First-principles data

Formula; Space group; System; Functional; Remark; Fermi level above E_V at which the stable charge state changes between 0 and -1, with +2% biaxial strain in the (001) plane [eV]
HfZrO4; Pc; gallium-for-hafnium substitution next to a tantalum-for-hafnium substitution, an ordered alloy, in its lowest form at each charge; HSE06 hybrid DFT; "the supercell may bias an open shell's anisotropy; a charge isn't stable at this strain; not checked against measurements"; 4.904